Simulation summary

We ran HSE06+D3 on C2H9N4O4Bi [Cc] and found that its CBM effective mass is 1.74 m_e. When MgSnN2 [R-3m] is calculated with r2SCAN meta-GGA, the CBM effective mass is 0.19 m_e. When C9H5N [P-1] is calculated with rVV10 (remark: doubtful), the CBM effective mass is 2.04 m_e. When ScPS4 [P-1] is calculated with r²SCAN+D3(BJ), the CBM effective mass is 0.99 m_e.